Calculated properties

ordered Zn0.5Hg0.5Br2, nanosheet by DFT-PBE (remark: without LO-TO splitting) -> maximum zone-center phonon frequency (no LO-TO splitting) 148 cm^-1
ordered In0.5Ga0.5Sb (space group #156) by DFT-PBEsol (remark: without LO-TO splitting) -> maximum zone-center phonon frequency (no LO-TO splitting) 206 cm^-1